- Cl₃Na₇O₂ (I4/mmm): DFT-r2SCAN r2SCAN high-frequency relative permittivity 2.57
- AlO₉P₃ (Pnma): DFT-r2SCAN r2SCAN high-frequency relative permittivity 2.09
- ilmenite-type AgO₃Sb: DFT-r2SCAN r2SCAN high-frequency relative permittivity 4.31
- Cu₂HfTe₄Tl₂ (C222): DFT-r2SCAN r2SCAN high-frequency relative permittivity 10.18